Computed values

GeBiSbTe4 (C2/m), -1.6% biaxial strain in the (001) plane by GGA-PBEsol → energy difference ΔE with respect to the unstrained lattice 3.741 meV atom⁻¹, average in-plane normal stress (+ tensile, − compressive) -1.015 GPa
alpha-Ga4GeO8 (C2/m), +6.75% shear strain between [010] and [001] by GFN1-xTB (tight binding) → energy difference ΔE with respect to the unstrained lattice 8.246 meV atom⁻¹, tangential stress 3.331 GPa
rhombohedral bismuth scandate (BiScO₃) (R3c, rhombohedral), biaxially strained by -0.5% in the (0001) plane by GGA-PBEsol → energy difference ΔE with respect to the unstrained lattice 0.599 meV atom⁻¹, average in-plane normal stress (+ tensile, − compressive) -1.437 GPa
trigonal ordered ZnS₀.₅Te₀.₅ (P3m1, trigonal), biaxially strained by -0.75% in the (112̄0) plane by GGA-PBEsol → energy difference ΔE with respect to the unstrained lattice 1.045 meV atom⁻¹, average in-plane normal stress (+ tensile, − compressive) -0.845 GPa
tungsten diselenide (WSe₂), 2D form, strained -1% along both in-plane axes by MACE-MPA-0+D3(BJ) (machine-learned potential) → energy difference ΔE with respect to the unstrained lattice 2.763 meV atom⁻¹, average in-plane stress (tensile positive) -1.447 N/m
Se₆Sn₂Ti, 2D form, uniaxially strained by +3% along a shortest lattice vector, transverse dimensions unchanged by GGA-PBE → energy difference ΔE with respect to the unstrained lattice 2.807 meV atom⁻¹, uniaxial membrane stress (negative in compression) 1.030 N/m
trigonal NbS₃TeW (P3m1, trigonal), biaxially strained by -3% in the (0001) plane by PBE+D3(BJ) (remark: doubtful) → energy difference ΔE with respect to the unstrained lattice 18.97 meV atom⁻¹
monoclinic ordered Sn₀.₅Ge₂.₅N₄ (Pm, monoclinic), +2.4% equibiaxial strain in (001), other strain components zero by GGA-PBEsol → energy difference ΔE with respect to the unstrained lattice 15.51 meV atom⁻¹, average in-plane normal stress (+ tensile, − compressive) 8.020 GPa